Computed values

We ran transition-state theory on RPBE with PBEsol's prefactor on a single Sn adatom at an A step (with a square microfacet) of Pd(111) (remark: the same calculation in r2SCAN+rVV10 missed its lab check on barriers; the slab's magnetism may be an artefact) and found that its Γ_hop per path on the terrace at 25 °C is 2.3e+10 s⁻¹ and its Γ_hop per path on the terrace at 100 °C is 5.5e+10 s⁻¹.

When a single chromium adatom at an A-type step, with its square microfacet, on Ag(111) is calculated with transition-state theory on RPBE with r²SCAN+rVV10's prefactor (remark: the same calculation in r2SCAN+rVV10 missed its lab check on barriers; only a scale, as the barrier is under 3 kT), the Γ_hop per path on the terrace at 25 °C is 2.9e+11 s⁻¹, the Γ_hop per path on the terrace at 100 °C is 4.1e+11 s⁻¹, the Γ_hop per path on the terrace at 250 °C is 6e+11 s⁻¹ and the Γ_hop per path on the terrace at 400 °C is 7.4e+11 s⁻¹.